First-principles data

When the Cr-Fe-Al compound Cr$_2$FeAl in No. 71 is calculated with DFT-r2SCAN, the distance between nearest chromium atoms is 2.48 Å and the d$_{NN}$(Fe–Al) is 2.48 Å.

We ran DFT-r2SCAN on LiCaInN2 in P21/c and found that its ΔE$_{hull}$ is 1 meV per atom, its E$_{coh}$ per atom is 3.74 eV per atom and its density ρ is 4.68 g/cm³.

When C$_4$H$_5$O$_3$F$_3$ in No. 2 is calculated with r²SCAN+rVV10, the d$_{NN}$(H–O) is 0.98 Å, the d$_{NN}$(C–H) is 1.09 Å, the d$_{NN}$(C–O) is 1.22 Å and the d$_{NN}$(C–F) is 1.34 Å.

We ran r²SCAN+U on the thallium tungsten fluoride TlWF$_6$ in No. 2 and found that its effective mass of electrons is 13.00 m_0.